Q: What does DFT (r2SCAN) give for a Fe atom occupying a Co lattice site (FeCo) (next to 2 Co, 4 Cr and 6 Hf) in Hf-Cr-Co compound HfCrCo (Amm2) (1-in-12 replacement)?
A: The DOS within ~0.4 eV of EF is 1.005 states/eV per atom.

Task: estimate the GAM result for a neutral Al vacancy (VAl) (next to 6 Al, 4 Ir and 4 Pt) in Ir-Pt-Ni-Al compound Ir2PtNiAl4 (P4mm) (cell size N_atoms = 32).
Answer: DOS within ~0.4 eV of EF 0.347 states/eV per atom

Q: What does HSE12s give for Se substituting for S (site 1 of 2) in Nb2S (C2/m) (1 in 12)?
A: The DOS within ~0.4 eV of EF is 0.450 states/eV per atom.

Task: estimate the r²SCAN+rVV10 result for a neutral Sr vacancy (VSr) (site 1 of 3) in strontium calcium iron oxide (Sr3CaFe4O12) (Amm2) (cell size N_atoms = 40).
Answer: DOS within ~0.4 eV of EF 0.205 states/eV per atom, spin polarization ratio near the Fermi energy -6.36 % and highest spin moment of any atom 3.186 μ_B

Q: What does HISS give for a neutral Zr vacancy (VZr) in zirconium aluminum nitride (Zr2AlN) (R-3m) (cell size N_atoms = 52)?
A: The DOS within ~0.4 eV of EF is 0.291 states/eV per atom.

Task: estimate the DFT (PBEsol) result for a neutral Sc vacancy (15-fold site) in Sc2Ru12P7 (P-6) (42-atom cell).
Answer: DOS within ~0.4 eV of EF 0.609 states/eV per atom

Task: estimate the hybrid DFT (HSE06) result for the Mg-Rh-Cu compound Mg4RhCu3 (P4/mmm).
Answer: DOS within ~0.4 eV of EF 0.331 states/eV per atom

Task: estimate the DFT (PBEsol) result for a neutral Sr vacancy (VSr) in Sr-Zr-Pt compound SrZr2Pt2 (I4/mmm) (cell size N_atoms = 25).
Answer: DOS within ~0.4 eV of EF 0.597 states/eV per atom